Simulation summary

r2SCAN+rVV10 run on Ru(0001)/TaSi2(0001) stack (remark: this method failed its lab check) finished: interfacial cleavage energy = 5.18 J m⁻², effective work of adhesion min(W_sep, 2γ_metal) = 5.18 J m⁻², contact angle θ = 53 deg
r2SCAN+rVV10 run on R-3m MgB9N(10-11) on P21/m HfS3(001) finished: work of separation (WoS) = 1.38 J m⁻², shortest nearest-neighbor distance across the interface = 1.89 Å, interface dipole barrier = -0.22 eV
r2SCAN+rVV10 run on I4/m Ti5Te4(110) on R-3m Ba2NF(10-14) (remark: this method failed a lab check: work of separation) finished: work of separation (WoS) = 1.05 J m⁻²
r2SCAN+rVV10 run on Fm-3m Pd(100) on Ia-3 Lu2O3(100) (remark: this method failed a lab check: work of separation) finished: work of separation (WoS) = 1.55 J m⁻²